DFT-HSE06 run on ZrSnO4 [P-4m2], (1+1) SL finished: calculated band gap = 3.47 eV
WC run on Ag2InGaO4 [P2/c], (2+2) SL finished: mean electron effective mass = 0.29 electron masses
DFT-r2SCAN run on Pd2AgZn [P4/mmm] finished: volume = 15.0 Å³ per atom
MACE-MPA-0 (machine-learned potential) run on Mn2Cu5Ni5 [Pmc21], (2+2) SL finished: volume = 11.8 Å³ per atom
PET-MAD-S 1.6 (machine-learned potential) run on ordered Nb2Se1.5S1.5 [P-1], (2+2) SL finished: formation energy = -1.16 eV per atom
BEEF-vdW run on NiCuSn4 [P4/mmm] finished: density of states within about 0.4 eV of the Fermi level = 0.402 states/eV per atom
DFT-r2SCAN run on LuScCu2Si2 [P-6m2], (2+2) SL finished: formation energy = -0.68 eV per atom
DFT-r2SCAN run on SrMgPH [P-6m2] (remark: doubtful: the cell's symmetry or starting geometry may have kept it from a lower structure) finished: volume = 18.5 Å³ per atom
BEEF-vdW run on Co2HfGe2 [I4/mmm] finished: density of states within about 0.4 eV of the Fermi level = 0.700 states/eV per atom
DFT-r2SCAN run on NbPd3 [Pmmn] finished: lattice constant a = 4.573 Å, lattice constant b = 5.502 Å, lattice constant c = 4.873 Å, density = 11.16 g/cm³, mean distance to the nearest neighbour = 2.750 Å, mean distance from Nb to its 12 nearest neighbours = 2.787 Å
r2SCAN+D4 run on ordered Ba2Zn0.5Cd0.5 [P4/mmm], (1+1) SL (remark: doubtful: it includes the strain energy of another functional's geometry) finished: formation energy = -0.18 eV per atom
DFT-PBEsol run on Pd3AuIn [C2/c] finished: formation energy = -0.37 eV per atom
SevenNet-0 (machine-learned potential) run on NiSiGe [P4/nmm], (1+1) SL finished: bulk modulus = 123 GPa
PBEsol+SOC run on MgAuB4 [P6/mmm], (1+1) SL finished: density of states within about 0.4 eV of the Fermi level = 0.286 states/eV per atom
PET-OMat-S+D3(BJ) (machine-learned potential) run on Y4C2SeS [R3m], (1+1) SL finished: formation energy = -1.29 eV per atom
RPA@r2SCAN run on ZnInAsSe [R3m] finished: formation energy = -0.55 eV per atom